DFT results

Q: What does TASK on r²SCAN+rVV10 geometries give for a shorted capacitor of polar (Pca21) HfO2 (001) between W(110) electrodes (8 cation planes thick, bcc W strained to fit the film, abrupt single-domain model, polarization counted from cubic fluorite, with 1/2 O added for each outermost cation at its top interface) (remark: not checked against measurements; such voltages were far off in lab checks, mostly with the wrong sign)?
A: The (φ_n^top − φ_n^bottom)/e at zero displacement field is 0.02 V.